Computed values

We ran HSE06 ΔSCF on r2SCAN+rVV10 geometries on a Si atom (in SiH3; bonded to 3 H, and to Ge of the surface) of reacted Si2H6 (split into ClH3Si (with Cl from the slab, with no bond to the surface) and SiH3 (on Ge)) on Si0.5Ge0.5(100)-(2×1), with one Cl on each dimer atom (coverage 0.82 per nm²) (remark: its lab check passed, but had no case like this; one random arrangement of the alloy; other products may be lower) and found that its core-level Si 2p3/2 binding energy (from the vacuum level of the adsorbate-free surface, calibrated to one measured line) is 105.58 eV and its core-level Si 2p3/2 binding-energy shift (relative to the substrate's own line) is 0.15 eV.
We ran HSE06 ΔSCF on r2SCAN+rVV10 geometries on a Si atom (in C6H18Cl2GeSbSi2; bonded to 3 C and Sb; one of 2 alike) of the adsorbed product of the step O-GeCl3* + Sb(SiMe3)3 → O-GeCl2(Sb(SiMe3)2)* + SiMe3Cl (earlier: GeCl4 binds at O-H and loses Cl as HCl) on (101)-oriented α-cristobalite SiO2 with a single-silanol surface concentration of 4.9 × 10¹⁴ cm⁻² (surface coverage 0.61 nm⁻²) (remark: its lab check passed, but had no case like this; the product may have lower forms; less sure, as electrons probably drifted into a level that the hole pulls down) and found that its core-level Si 2p3/2 binding energy (from the vacuum level of the adsorbate-free surface, calibrated to one measured line) is 105.70 eV and its core-level Si 2p3/2 binding-energy shift (relative to the substrate's own line) is -3.00 eV.
We ran HSE06 ΔSCF on r2SCAN+rVV10 geometries on a Si atom (bonded to 3 C and Cl) of intact adsorbed SiMe3Cl on monoclinic HfO2 with a fluorinated (001) face carrying bridging fluorine at an areal density of 7.6 nm⁻² (surface coverage 0.95 nm⁻²) (remark: its lab check passed, but had no case like this; one of several forms of this termination; the surface is metastable, as it has a lower form; at best metastable, as a reacted form is lower) and found that its core-level Si 2p3/2 binding energy (from the vacuum level of the adsorbate-free surface, calibrated to one measured line) is 107.22 eV.
We ran HSE06 ΔSCF on r2SCAN+rVV10 geometries on a surface Si atom (bonded to O and 2 Si, and to O of the adsorbate; 1.5 Å below the adsorbate-free surface's top heavy atom) beside reacted COS (inserted into a surface Si-Si bond) on Si(100)-(2×1), with one OH and one H on each dimer, and every OH on the same side of the row (coverage 0.85 per nm²) (remark: its lab check passed, but had no case like this; the surface is metastable, as it has a lower form; other products may be lower) and found that its core-level Si 2p3/2 binding energy (from the vacuum level of the adsorbate-free surface, calibrated to one measured line) is 105.52 eV and its core-level Si 2p3/2 binding-energy shift (relative to the substrate's own line) is 1.83 eV.
When a surface Si atom (bonded to 2 Si and 4 Ti, and to C of the adsorbate; 0.2 Å above the adsorbate-free surface's top heavy atom) beside intact adsorbed CH3 on bare C54-TiSi2(001) (coverage 0.64 per nm²) is calculated with PBEsol ΔSCF on r2SCAN+rVV10 geometries (remark: its lab check passed, but had no case like this; the thin slab distorts; the surface is metastable, as it has a lower form), the core-level Si 2p3/2 binding energy (from the Fermi level, calibrated to one measured line) is 99.56 eV and the core-level Si 2p3/2 binding-energy shift (relative to the substrate's own line) is 0.40 eV.
We ran r2SCAN ΔSCF on r2SCAN+rVV10 geometries on a surface Si atom (bonded to 3 N, and to C of the adsorbate; 0.2 Å below the adsorbate-free surface's top heavy atom) beside reacted dicobalt hexacarbonyl tert-butylacetylene (split into C12H9Co2O6 (on N and Si) and H (on N)) on bare β-Si3N4(0001) (coverage 0.67 per nm²) (remark: its lab check passed, but had no case like this; the surface is metastable, as it has a lower form; other products may be lower) and found that its core-level Si 2p3/2 binding energy (from the vacuum level of the adsorbate-free surface, calibrated to one measured line) is 107.25 eV, its core-level Si 2p3/2 binding-energy shift (relative to the substrate's own line) is 0.44 eV, its initial-state part of the Si 2p3/2 shift (relative to the substrate's own line) is 0.63 eV and its final-state (screening) part of the Si 2p3/2 shift (relative to the substrate's own line) is -0.19 eV.
When a Si atom (bonded to 4 F, and to O of the surface) of intact adsorbed SiF4 on clean (101) face of TiO2 in the anatase structure (surface coverage 0.86 nm⁻²) is calculated with PBEsol ΔSCF on r2SCAN+rVV10 geometries (remark: its lab check passed, but had no case like this; at best metastable, as a reacted form is lower), the core-level Si 2p3/2 binding energy (from the vacuum level of the adsorbate-free surface, calibrated to one measured line) is 108.85 eV.
When a Si atom (in C5H14NSi; bonded to N and 3 C) of reacted SiMe3(NMe2) (split into C5H14NSi (on Ti) and H (on Ti)) on bare Ti(0001) surface (surface coverage 0.84 nm⁻²) is calculated with RPBE ΔSCF on r2SCAN+rVV10 geometries (remark: its lab check passed, but had no case like this; other products may be lower), the core-level Si 2p3/2 binding energy (from the Fermi level, calibrated to one measured line) is 101.35 eV.
When a Si atom (in SiH3; bonded to 3 H, and to O and Cu of the surface) of reacted SiH4 (split into SiH3 (on Cu and O) and H (on Cu)) on clean (111)-oriented Cu2O surface (surface coverage 0.81 nm⁻²) is calculated with HSE06 ΔSCF on r2SCAN+rVV10 geometries (remark: its lab check passed, but had no case like this; another termination may be more stable; the surface is metastable, as it has a lower form; includes a rearrangement of the slab; other products may be lower), the core-level Si 2p3/2 binding energy (from the vacuum level of the adsorbate-free surface, calibrated to one measured line) is 106.53 eV.
We ran HSE06 ΔSCF on r2SCAN+rVV10 geometries on a Si atom (in ClH2Si; bonded to 2 H and Cl, and to O of the surface) of the adsorbed product of the step O-H* + SiH2Cl2 → O-SiH2Cl* + HCl on hydroxylated wurtzite ZnO(10-10) with 3.0 on-top OH, 3.0 μ-OH and 3.0 H2O per square nanometre (surface coverage 0.75 nm⁻²) (remark: its lab check passed, but had no case like this; the product may have lower forms) and found that its core-level Si 2p3/2 binding energy (from the vacuum level of the adsorbate-free surface, calibrated to one measured line) is 106.63 eV.